DFT results

Ti2OsRu3Si2 in Pn-3m was studied in PET-OMAD-S (machine-learned potential), where its volume equals 13.1 Å³ per atom.
Tungsten at the tantalum position (next to 2 Nb, 8 Ta and 4 V) in Ta<sub>3</sub>NbV in #12 (with 16.7% tungsten) was studied in SCAN, where its density of states within about 0.4 eV of the Fermi level equals 1.274 states/eV per atom.
V<sub>3</sub>GaO<sub>8</sub> in #8 was studied in MS-B86bl (remark: doubtful: it includes the strain energy of another functional's geometry), where its formation energy equals -2.12 eV per atom.
Pt<sub>8</sub>Al<sub>2</sub>Si in #2 was studied in DFT-r2SCAN, where its density of states within about 0.4 eV of the Fermi level equals 0.411 states/eV per atom.
SnPb<sub>2</sub>Cd<sub>2</sub>S<sub>5</sub> in #8 was studied in DFT-r2SCAN, where its formation energy equals -0.62 eV per atom.
Zinc at the niobium position in Cu<sub>3</sub>Nb<sub>2</sub>O<sub>8</sub> in #2 (1 out of 4) was studied in DFT-HSE06 (remark: not the ground state), where its lattice constant a equals 5.296 Å, its lattice constant b equals 5.318 Å, its lattice constant c equals 6.077 Å, its mean distance from the doped site to its 6 nearest neighbours equals 2.271 Å and its change in volume per atom equals -0.727 %.
ordered Ba<sub>0.5</sub>Sr<sub>0.5</sub>ZnSi<sub>0.5</sub>Sn<sub>0.5</sub> (11-20) in #156 (6.7 Å thick layer) was studied in DFT-r2SCAN, where its mean distance to the nearest neighbour equals 2.746 Å, its distance between the film's outermost nuclei equals 5.108 Å and its shortest distance between two atoms equals 2.368 Å.
Zinc at the copper position (next to 12 Co, 3 Cu and 1 Nb) in TiNbCo<sub>8</sub>Cu<sub>2</sub> in #8 (1 out of 6) was studied in DFT-PBEsol, where its substitution energy equals -0.58 eV.
Germanium at the tantalum position in TaSi<sub>2</sub> in #151 (1 out of 9) was studied in DFT (LDA) (remark: doubtful: the average over energy may be far from the value at the Fermi level itself, and can even change the other way), where its density of states within about 0.4 eV of the Fermi level equals 0.305 states/eV per atom.
Within HSEsol+SOC, ZrAuGa (1 1 0) in #62 (5.2 Å thick layer) (remark: doubtful: it includes the strain energy of another functional's geometry) is found to have a surface energy of 1.79 J/m².
A two-dimensional structure of Sb<sub>2</sub>S<sub>3</sub> in #11 (3L) was studied in DFT (LDA), where its electron effective mass equals 0.34 electron masses.
Mg<sub>2</sub>ZnS<sub>2</sub>Se in #36 was studied in DFT-PBEsol, where its electron effective mass equals 0.21 electron masses.
Co<sub>3</sub>PtCu<sub>3</sub> (11-20) in #160 (3.8 Å thick layer) was studied in EAM (force field), where its surface energy equals 2.21 J/m².
Within DFT-HSE06, a neutral S-on-Se antisite in Pb4S2SeTe in R-3m (32-atom cell, from the pure elements) (remark: doubtful: it includes the strain energy of another functional's geometry) is found to have a formation energy of 0.18 eV.
MgCd2O3 in Cmc21 was studied in DFT-r2SCAN, where its calculated widest gap near the Fermi level equals 1.282 eV and its calculated gap between filled and empty levels equals 1.282 eV.
Carbon at the gallium position in hexagonal YGaO<sub>3</sub> in #185 (1 out of 6) was studied in DFT-HSE06, where its calculated widest gap near the Fermi level equals 3.490 eV and its calculated gap between filled and empty levels equals 0.000 eV.
TiVAl<sub>2</sub> in #123 was studied in r2SCAN+rVV10, where its formation energy equals -0.35 eV per atom.
Sc<sub>2</sub>HfPd<sub>3</sub>Ge<sub>3</sub> (1 1 0) in #38 (7.3 Å thick layer) was studied in DFT-HSE06, where its work function equals 4.34 eV.
CuTa<sub>2</sub>O<sub>6</sub> (1 0 0) in #2 (14.6 Å thick layer) was studied in LDA+U (remark: not the ground state; doubtful: it includes the strain energy of another functional's geometry), where its surface energy equals 1.10 J/m².
Within HSE12s, Ti<sub>4</sub>Co<sub>7</sub>Ge<sub>6</sub> in #229 is found to have a density of states within about 0.4 eV of the Fermi level of 0.788 states/eV per atom.
Within PET-MAD-S 1.6 (machine-learned potential), neutral antisite arsenic on the gold sublattice in AuSnAs in #1 (36-atom supercell, referenced to the pure elements) is found to have a formation energy of 1.12 eV.
Within OFR2, Y<sub>2</sub>Rh<sub>2</sub>Au in #127 is found to have a calculated band gap of 0.00 eV.
Ge substituting for Ga (6-fold site) in InGa3Al2Sb6 in P2 (1 in 12) was studied in DFT-PBEsol, where its lattice constant a equals 7.637 Å, its lattice constant b equals 3.196 Å, its lattice constant c equals 11.74 Å, its mean distance from the doped site to its 6 nearest neighbours equals 3.025 Å and its change in volume per atom equals 0.041 %.
Y<sub>4</sub>CoPd (0 0 1) in #15 (7.6 Å thick layer) was studied in r2SCAN+rVV10, where its work function equals 3.00 eV.
Within MACE-MPA-0 (machine-learned potential), Pt<sub>4</sub>B in #166 is found to have a formation energy of -0.16 eV per atom.
A neutral vacant vanadium site in MgVO<sub>2</sub> in #12 (calculated in a cell of 32 atoms) was studied in DFT-PBEsol (remark: doubtful: the moment doesn't fit the electron count, so bands are partly filled on this k-mesh), where its net spin moment of the cell equals 2 μB and its largest spin moment on one atom equals 1.786 μB.
The (100) surface of tetragonal YOCl in P4/nmm (9.7 Å film) was studied in optB88-vdW (remark: doubtful: it includes the strain energy of another functional's geometry), where its surface energy equals 1.03 J/m².
Within DFT-r2SCAN, selenium at the tellurium position in ordered Cd<sub>0.75</sub>Hg<sub>0.25</sub>Te in #121 (1 out of 16) is found to have a lattice constant a of 6.541 Å, a lattice constant c of 13.05 Å, a mean distance from the doped site to its 4 nearest neighbours of 2.702 Å and a change in volume per atom of -1.185 %.
Within WC, RhPt<sub>8</sub>Al<sub>2</sub> (0 0 1) in #12 (11.8 Å thick layer) is found to have a work function of 4.82 eV.
The (010) surface of AgZnGaS3 in Cm (5.7 Å film) was studied in DFT-HSE06, where its calculated band gap equals 2.93 eV.
A neutral vacant gallium site (4-fold site) in Ba<sub>2</sub>Pt<sub>4</sub>Ga<sub>3</sub>Sb in #21 (30-atom supercell, referenced to the pure elements) was studied in PET-OMAD-S (machine-learned potential), where its formation energy equals 1.14 eV.
Within DFT-PBEsol, a neutral vacant rubidium site (6-fold site) in Rb<sub>3</sub>CrH<sub>6</sub> in #225 (calculated in a cell of 40 atoms) is found to have a net spin moment of the cell of 11 μB and a largest spin moment on one atom of 2.101 μB.